crystal; space group; method; remark; result
GeSiSn; Cm; GFN1-xTB (tight binding); without LO-TO splitting; highest zone-center phonon frequency 378 cm⁻¹
AuInSn; Cm; LDA; -; volume 22.7 Å³ per atom